| crystal | symmetry | system | theory | remark | result | experiment |
|---|---|---|---|---|---|---|
| Cs₂F₁₂Ni₃Sn | R3̄m, rhombohedral | - | PBE+U | - | largest spin moment on one atom 1.840 μB | - |
| GaGeSb₃Se₈Sn | Pm, monoclinic | - | PBE+D3(BJ) | - | formation energy -0.2 eV per atom | - |
| CGeSi | P3m1, trigonal | - | DFT (PBEsol) | - | volume 14 Å³ per atom | - |
| Hf₂LuO₈Ta | I4̄, tetragonal | - | MACE-MPA-0 (machine-learned potential) | - | formation energy -3.5 eV per atom | - |
| As₂MgO₆ | Cmmm, orthorhombic | - | PBE0@PBE | - | calculated band gap 2.7 eV | - |
| ordered Mo₀.₇₅W₀.₂₅S₂ | Imm2, orthorhombic | +1% biaxial strain parallel to (010) | DFT (LDA) | - | hole mass (harmonic mean over directions) 0.602 m_e; energy relative to the unstrained cell 3.208 meV/atom; mean in-plane stress, positive in tension 2.971 GPa | - |
| InGaAs2 | Aem2 | -1.5% uniaxial strain along [001] | DFT (PBEsol) | - | volume 25 Å³ per atom | - |
| ordered ZnS₀.₅Se₀.₅ | P3m1, trigonal | - | PET-MAD-S 1.6 (machine-learned potential) | - | shear modulus (Hill average) 32.05 GPa; Young's modulus (Hill average) 83.01 GPa; elastic constant C11 112.8 GPa; elastic constant C12 50.06 GPa; elastic constant C13 38.09 GPa; elastic constant C33 129.3 GPa | - |
| FeNi2TeO6 | R3 | +1% biaxial strain in the (0001) plane | DFT (PBE) | not the ground state | volume 11 Å³ per atom | - |
| Al₂CdO₆Zn₂ | R3m, rhombohedral | - | DFT (PBE) | - | volume 11 Å³ per atom | - |
| Pd3NiGeSi3 | Pm | - | DFT (PBEsol) | - | mean distance from the Pd site to its 10 nearest neighbours 2.644 Å | - |
| GeO₇Sc₂Si | Cm, monoclinic | - | r2SCAN+rVV10 | - | calculated smallest direct gap 5.085 eV | - |
| AlGa₂N₃ | P3m1, trigonal | ε_[112̄0] = -2%, uniaxial | PET-OMat-S (machine-learned potential) | - | volume 11 Å³ per atom | - |
| Sb₂SiZn | R3m, rhombohedral | - | DFT (PBEsol) | - | density of states within about 0.2 eV of the Fermi level 0.220 states/eV per atom; mean Fermi velocity 4.815 10⁵ m/s | - |
| NiPb₃Y | Cmmm, orthorhombic | - | PET-OMat-S (machine-learned potential) | - | formation energy -0.1 eV per atom | - |
| ordered Ta₀.₁₂₅Nb₀.₈₇₅C | P2/m, monoclinic | keeping the TaNb₇N₈ lattice | DFT (PBEsol) | - | density of states within about 0.4 eV of the Fermi level 0.334 states/eV per atom | - |
| alpha-quartz O₂Si | - | (0001) biaxial strain, ε_∥ = +1%, ε_⊥ = 0 | DFT (PBEsol) | - | energy relative to the unstrained cell 0.497 meV/atom; mean in-plane stress, positive in tension 0.763 GPa | - |
| PdS₂ | - | two-dimensional (2D) nanosheet | DFT (r2SCAN) | - | electron effective mass 0.73 electron masses | - |
| Ag₂I₆LiSb | P4/m, tetragonal | - | SevenNet-l3i5+D3(BJ) (machine-learned potential) | - | volume 35 Å³ per atom | - |
| BP | P-6m2 | started as P-6m2 | DFT (LDA) | - | formation energy 0.0 eV per atom | BP (cubic, F-43m): formation enthalpy -27.6 kcal/mol, or -0.598 eV/atom (298 K) |
| ordered Hf₀.₅Zr₀.₅Si | P2₁/m, monoclinic | - | DFT (LDA) | - | density of states within about 0.2 eV of the Fermi level 0.246 states/eV per atom | - |
| RhAl | P63/mmc | - | MS2 | - | density of states within about 0.2 eV of the Fermi level 0.607 states/eV per atom | - |
| ordered Hg₀.₅Zn₀.₅S | P3m1, trigonal | - | DFT (r2SCAN) | without LO-TO splitting | highest zone-center phonon 330 cm⁻¹ | - |
| BRe₃ | Cmcm, orthorhombic | - | LDA (VWN) | - | density of states within about 0.2 eV of the Fermi level 0.572 states/eV per atom | - |
| C₂Ge₂PbSi₃ | Cmm2, orthorhombic | ε_[001] = -2%, uniaxial | LAK | - | density of states within about 0.2 eV of the Fermi level 0.252 states/eV per atom | - |
| Si2CGe | P3m1 | +3% biaxial strain in the (0001) plane, other dimensions held | GFN1-xTB (tight binding) | - | density of states within about 0.4 eV of the Fermi level 0.050 states/eV per atom; energy relative to the unstrained cell 21.59 meV/atom; mean in-plane stress, positive in tension 6.573 GPa | - |
| Cu₅PdSn₆ | P3̄m1, trigonal | - | PET-OMAD-S (machine-learned potential) | without LO-TO splitting | highest zone-center phonon 232 cm⁻¹ | - |
| MnNi₆Pt | Fm3̄m, cubic | ε_[001] = +1.5%, uniaxial | SevenNet-l3i5 (machine-learned potential) | - | volume 12 Å³ per atom | - |
| wurtzite CdSe | P6₃mc, hexagonal | +2.4% biaxial strain parallel to (0001) | DFT (PBE) | - | lowest optical phonon at the zone centre (negative if imaginary) 37.39 cm⁻¹ | - |
| Cs₂CuI₆In | Fm3̄m, cubic | at 1 gigapascals | MACE-MPA-0+D3(BJ) (machine-learned potential) | without LO-TO splitting | highest zone-center phonon 136 cm⁻¹ | - |
| GeN₄Si₂ | Imma, orthorhombic | ε_[100] = +2.4%, uniaxial | GLLB-SC | - | calculated band gap 3.5 eV | - |
| Co₂Mo | Fd3̄m, cubic | ε_[001] = -0.75%, uniaxial | BLYP | - | magnetic moment 0.4 μB per atom | - |